Calculations on Fe_Ag at the 1/2⟨110⟩ edge dislocation in Ag (space group Fm-3m) (Burgers vector 1/2⟨110⟩, line along ⟨112⟩, glide plane (111), one defect per 9.9 Å of line) with RPBE on PBEsol geometries (remark: the same calculation in r2SCAN missed its lab check) yield a segregation energy to the dislocation, sign chosen so that positive means attraction of 0.05 eV.
Calculations on the N-O pair (N_P–O_P) in cubic GaP (charge 0, spin 1/2, about Cs symmetry, nucleus: N with 4 Ga at 2.02 to 2.05 Å, part of the defect, 2.05 Å from the atom with the most spin) with hybrid DFT (HSE06) yield a PAW-sphere p spin population of the atom of 0.045 electrons.